{"compound": "Pb2Bi2Po2S3", "space_group": "P-3m1", "method": "PBEsol with spin-orbit coupling", "energy gap from the PBEsol functional with spin-orbit interaction [eV]": 0.00}